Pu2C3-type La2C3, without spin polarization | r2SCAN+rVV10 | formation energy: -0.3 eV atom⁻¹
AgFe2AlTe4 (I-42m) | r2SCAN+rVV10 | formation energy: -0.2 eV atom⁻¹
HfV2O6 (P42/mnm) | r2SCAN+U | formation energy: -2.9 eV atom⁻¹
Ni5GeAs (P4/mmm, No. 123) | DFT (r2SCAN) | formation energy: -0.2 eV atom⁻¹